Task: estimate the r²SCAN on HSE06 geometries result for a Ba–Nb defect pair (Ba_Hf–Nb_Hf) in m-HfO2 (charge -2, spin 1/2, about C1 symmetry, nucleus: Hf with 7 O at 2.05 to 2.25 Å, 3.49 Å from the atom with the most spin).
Answer: net spin within the atom's Voronoi cell 0.003 electrons